First-principles data

PET-OMat-S (machine-learned potential) predicts that tetragonal ordered Cu4Sn0.5Ge0.5 (space group P422) (+1% uniaxial strain along [110], other dimensions held) has an energy relative to the unstrained cell of 0.673 meV/atom and a uniaxial stress, positive in tension of 1.489 GPa.

EAM (force field) gives C15 Au2Pb (-1.5% biaxial strain in the (001) plane, other dimensions held) an energy relative to the unstrained cell of 7.019 meV/atom and a mean in-plane stress, positive in tension of -3.698 GPa.

DFT-PBEsol predicts that rhombohedral Hg5SSeTe3 (space group R3m) (+0.8% biaxial strain in the (0001) plane) has an energy relative to the unstrained cell of 0.939 meV/atom and a mean in-plane stress, positive in tension of 0.608 GPa.

PET-OMAD-S (machine-learned potential) gives tetragonal Y2NbVO8 (space group I-4m2) (+1% biaxial strain in the (110) plane) an energy relative to the unstrained cell of 1.474 meV/atom and a mean in-plane stress, positive in tension of 1.709 GPa.

PET-MAD-S 1.6 (machine-learned potential) gives hexagonal BaZrAs2 (space group P63/mmc) (+1% biaxial strain in the (10-10) plane) an energy relative to the unstrained cell of 2.330 meV/atom and a mean in-plane stress, positive in tension of 1.334 GPa.

MACE-MPA-0 (machine-learned potential) gives cubic NpCo2 (space group Fd-3m) (+0.75% biaxial strain in the (001) plane) an energy relative to the unstrained cell of 0.386 meV/atom and a mean in-plane stress, positive in tension of 0.559 GPa.

MACE-MPA-0 (machine-learned potential) predicts that SrTi3O7 (space group P21/m) (+1% uniaxial strain along [100]) has an energy relative to the unstrained cell of 0.386 meV/atom and a uniaxial stress, positive in tension of 0.966 GPa.

DFT (LDA) predicts that tetragonal ordered CdS0.8Se0.2 (space group I4/m) (+2% uniaxial strain along [001]) has an energy relative to the unstrained cell of 2.651 meV/atom and a uniaxial stress, positive in tension of 2.071 GPa.

SevenNet-0 (machine-learned potential) predicts that rhombohedral Fe2Sb3 (space group R-3c) (+1.5% biaxial strain in the (0001) plane) (remark: doubtful: it relaxed to a cell whose proportions differ from the given one's by over 8%) has an energy relative to the unstrained cell of 1.923 meV/atom and a mean in-plane stress, positive in tension of 1.050 GPa.

PET-OMAD-S+D3(BJ) (machine-learned potential) predicts that MgHg5SeTe5 (space group P3m1) (-1.5% uniaxial strain along [1-100]) has an energy relative to the unstrained cell of 0.632 meV/atom and a uniaxial stress, positive in tension of -0.422 GPa.

DFT-PBEsol predicts that monoclinic ordered TlBr0.8I0.2 (space group C2/m) (+3% biaxial strain in the (001) plane, other dimensions held) has an energy relative to the unstrained cell of 8.573 meV/atom and a mean in-plane stress, positive in tension of 1.195 GPa.

DFT-PBEsol predicts that orthorhombic Cs2PdF3Br (space group Amm2) (-1.5% biaxial strain in the (001) plane) has an energy relative to the unstrained cell of 1.436 meV/atom and a mean in-plane stress, positive in tension of -0.581 GPa.

r2SCAN+D3(BJ)+SOC predicts that tetragonal Na2UF8 (space group I4/mmm) (+2.4% biaxial strain in the (001) plane) has an energy relative to the unstrained cell of 2.153 meV/atom and a mean in-plane stress, positive in tension of 0.962 GPa.

DFT-HSE06 predicts that epsilon-Ti2N (-1.2% biaxial strain in the (100) plane) has an energy relative to the unstrained cell of 3.307 meV/atom and a mean in-plane stress, positive in tension of -3.778 GPa.

DFT-r2SCAN predicts that orthorhombic BaNb2O6 (space group Pmma) (+1.6% biaxial strain in the (010) plane, other dimensions held) has an energy relative to the unstrained cell of 6.564 meV/atom and a mean in-plane stress, positive in tension of 4.962 GPa.

vdW-DF-C09 gives rhombohedral As2Te3 (+0.75% biaxial strain in the (0001) plane) an energy relative to the unstrained cell of 0.874 meV/atom and a mean in-plane stress, positive in tension of 0.714 GPa.

PET-MAD-S 1.6 (machine-learned potential) gives Ti2TaAl3 (space group Cmmm) (-3.6% uniaxial strain along [100]) an energy relative to the unstrained cell of 4.889 meV/atom and a uniaxial stress, positive in tension of -2.753 GPa.

r2SCAN+D3(BJ) predicts that trigonal CdAl2SnO6 (space group P-3m1) (+1% biaxial strain in the (0001) plane) has an energy relative to the unstrained cell of 1.437 meV/atom and a mean in-plane stress, positive in tension of 1.490 GPa.

SevenNet-l3i5 (machine-learned potential) gives orthorhombic Mo2RhPt (space group Cmmm) (+4.5% shear strain between [100] and [010]) an energy relative to the unstrained cell of 12.40 meV/atom and a shear stress of 5.782 GPa.

SevenNet-0 (machine-learned potential) predicts that LTO La2CuO4 (+2.25% shear strain between [001] and [100]) has an energy relative to the unstrained cell of 1.560 meV/atom and a shear stress of 1.590 GPa.

MEAM (force field) gives tetragonal Cr8Co (space group I4/mmm) (+1.5% biaxial strain in the (001) plane) an energy relative to the unstrained cell of 5.295 meV/atom and a mean in-plane stress, positive in tension of 4.692 GPa.

DFT (LDA) predicts that trigonal GeSi5 (space group P3m1) (+2.4% uniaxial strain along [11-20], other dimensions held) has an energy relative to the unstrained cell of 6.399 meV/atom and a uniaxial stress, positive in tension of 4.025 GPa.

MACE-MPA-0 (machine-learned potential) predicts that Zr3TiO8 (space group P-43m) (+2.4% biaxial strain in the (001) plane, other dimensions held) has an energy relative to the unstrained cell of 18.91 meV/atom and a mean in-plane stress, positive in tension of 10.53 GPa.

CHGNet 0.3.0 (machine-learned potential) predicts that orthorhombic Ti2W10Al3Cu (space group Fmm2) (+1.5% biaxial strain in the (001) plane) has an energy relative to the unstrained cell of 8.871 meV/atom and a mean in-plane stress, positive in tension of 6.000 GPa.

PET-OMat-S (machine-learned potential) gives rhombohedral Mg2ScNi9 (space group R-3m) (+2% biaxial strain in the (0001) plane, other dimensions held) an energy relative to the unstrained cell of 10.22 meV/atom and a mean in-plane stress, positive in tension of 6.043 GPa.

DFT (LDA) predicts that cubic antiperovskite Ba3SnO (+3.6% biaxial strain in the (110) plane, other dimensions held) has an energy relative to the unstrained cell of 23.28 meV/atom and a mean in-plane stress, positive in tension of 3.346 GPa.

DFT-PBEsol gives trigonal Pd2AuAgSn4 (space group P-3m1) (+1.5% uniaxial strain along [0001]) (remark: doubtful) an energy relative to the unstrained cell of 1.070 meV/atom.

DFT-r2SCAN gives W (space group Pm-3n) (+2% uniaxial strain along [111], other dimensions held) an energy relative to the unstrained cell of 8.871 meV/atom and a uniaxial stress, positive in tension of 8.540 GPa.

N12 gives triclinic In4ZrTe4 (space group P-1) (+2% uniaxial strain along [001]) an energy relative to the unstrained cell of 1.247 meV/atom and a uniaxial stress, positive in tension of 0.704 GPa.

EAM (force field) gives Mo16AgAu (space group C2/m) (+1.6% uniaxial strain along [100], other dimensions held) an energy relative to the unstrained cell of 4.533 meV/atom and a uniaxial stress, positive in tension of 5.608 GPa.

PET-MAD-S 1.6+D3(BJ) (machine-learned potential) gives monoclinic InAl3P2SbAs (space group Cm) (-2% biaxial strain in the (100) plane) an energy relative to the unstrained cell of 9.060 meV/atom and a mean in-plane stress, positive in tension of -3.088 GPa.

DFT-r2SCAN gives orthorhombic Cd3In2Al (space group Cmmm) (-2.4% biaxial strain in the (001) plane) (remark: doubtful) an energy relative to the unstrained cell of 7.138 meV/atom.